Formula, Space group, Functional, Result
AlBaInPd, "R3m, No. 160", r²SCAN, "DOS near EF (about ±0.2 eV) 0.845 states/eV per atom; Fermi-surface average of vF 3.872 10⁵ m/s; Drude ħω_p (rms average over x, y and z) 4.308 eV; in-plane Drude plasma frequency 4.953 eV; bare c-axis plasma frequency ωp,c 2.570 eV; (ρλ)_avg over directions 14.94 10⁻¹⁶ Ω m²"
C2Hf3N2Ti, "P4mm, No. 99", SCAN, DOS near EF (about ±0.2 eV) 0.226 states/eV per atom
Au2RuY3, "P4/mmm, No. 123", WC, DOS near EF (about ±0.2 eV) 0.615 states/eV per atom
Ag2Cu2In2TiZr, "P-4m2, No. 115", vdW-DF3-opt2, DOS near EF (about ±0.2 eV) 0.476 states/eV per atom
AgAuMg2, "Fm-3m, No. 225", LDA+SOC, DOS near EF (about ±0.2 eV) 0.266 states/eV per atom; Fermi-surface average of vF 12.38 10⁵ m/s
Pt4Au, C2/m, LDA, DOS near EF (about ±0.2 eV) 1.412 states/eV per atom
AuGeAs2, C2/m, TM, DOS near EF (about ±0.2 eV) 0.334 states/eV per atom; Fermi-surface average of vF 9.108 10⁵ m/s
Mo4NbTa, "Cmm2, No. 35", vdW-DF-cx, DOS near EF (about ±0.2 eV) 0.548 states/eV per atom